rhombohedral In2S3 (R-3c), point defect Mg_In
functional: DFT-HSE06
trap level Et − Ev (+3/+1): 0.57 eV
trap depth Ec − Et (+3/+1): 0.82 eV
trap level Et − Ev (+1/−1): 0.81 eV
trap depth Ec − Et (+1/−1): 0.58 eV

B-Ta2O5, point defect Fe_Ta
functional: r2SCAN with HSE06 band edges
trap level Et − Ev (+1/0): 0.90 eV
trap depth Ec − Et (+1/0): 3.79 eV
trap level Et − Ev (0/−1): 1.62 eV
trap depth Ec − Et (0/−1): 3.07 eV
trap level Et − Ev (−1/−2): 1.62 eV
trap depth Ec − Et (−1/−2): 3.07 eV

monoclinic ordered CuGa0.5Al0.5SeS (C2), point defect F_S
functional: r2SCAN with HSE06 band edges
trap level Et − Ev (+1/−1): 1.26 eV
trap depth Ec − Et (+1/−1): 0.91 eV

NaCl-type LiH, point defect V_Li
functional: DFT-HSE06
trap level Et − Ev (+1/−1): 1.62 eV
trap depth Ec − Et (+1/−1): 2.35 eV

monoclinic SnPtCa2O6 (P21/c), point defect H_i
functional: DFT-HSE06
trap level Et − Ev (+1/0): 2.27 eV
trap depth Ec − Et (+1/0): 0.48 eV
trap level Et − Ev (0/−1): 2.30 eV
trap depth Ec − Et (0/−1): 0.46 eV

4H-SiC, Ga_Si–S_C
functional: DFT-HSE06
remark: at or just beyond a band edge in HSE06
trap level Et − Ev (0/−1): 3.15 eV
trap depth Ec − Et (0/−1): -0.01 eV

monoclinic GaCuTeS (Cc), point defect Si_Ga
functional: DFT-HSE06
remark: further charges may be stable
trap level Et − Ev (+1/−1): 1.47 eV
trap depth Ec − Et (+1/−1): 0.15 eV

low-temperature WLa2O6, point defect C_O, Wyckoff site 4a, x = 0.17, y = 0.3, z = 0.25
functional: DFT-HSE06
remark: further charges may be stable
trap level Et − Ev (+4/−2): 3.06 eV
trap depth Ec − Et (+4/−2): 1.69 eV

BiTaO4 (Pnna), Bi vacancy
functional: r2SCAN with HSE06 band edges
trap level Et − Ev (+3/+2): 0.41 eV
trap depth Ec − Et (+3/+2): 4.05 eV
trap level Et − Ev (+2/+1): 0.93 eV
trap depth Ec − Et (+2/+1): 3.53 eV
trap level Et − Ev (+1/−3): 1.18 eV
trap depth Ec − Et (+1/−3): 3.27 eV

monoclinic HfCu2Se3 (C2/m), point defect As_Se, 4i site at (0.25, 0, 0.22)
functional: r2SCAN with HSE06 band edges
trap level Et − Ev (0/−1): 0.04 eV
trap depth Ec − Et (0/−1): 1.23 eV

Hg(NO3)(OH) (P21/c), F on O's site, site 4e at 0.11 0.63 0.9
functional: DFT-HSE06
trap level Et − Ev (+1/−1): 2.51 eV
trap depth Ec − Et (+1/−1): 1.28 eV

monoclinic Ga3LaCaS7 (P21), point defect V_S, Wyckoff site 2a, x = 0.19, y = 0.0, z = 0.11
functional: r2SCAN with HSE06 band edges
remark: further charges may be stable
trap level Et − Ev (+2/0): 1.40 eV
trap depth Ec − Et (+2/0): 1.93 eV

β-CaB4O7, point defect H_i
functional: r2SCAN with HSE06 band edges
trap level Et − Ev (+1/−1): 4.87 eV
trap depth Ec − Et (+1/−1): 3.72 eV

triclinic ordered Sb2Se2.25S0.75 (P-1), point defect V_Se, 2i site at (0.02, 0.31, 0.79)
functional: r2SCAN+rVV10 with HSE06 band edges
remark: further charges may be stable
trap level Et − Ev (+2/0): 0.81 eV
trap depth Ec − Et (+2/0): 0.67 eV

AgCuGeSe3 (Cc), Al on Ge's site
functional: r2SCAN with HSE06 band edges
trap level Et − Ev (0/−1): 0.16 eV
trap depth Ec − Et (0/−1): 0.29 eV

tetragonal In3CuP2Te2 (P-4m2), point defect Mg_In, 1d position, fractional coordinates 0, 0, 0.5
functional: DFT-HSE06
trap level Et − Ev (0/−1): 0.04 eV
trap depth Ec − Et (0/−1): 0.76 eV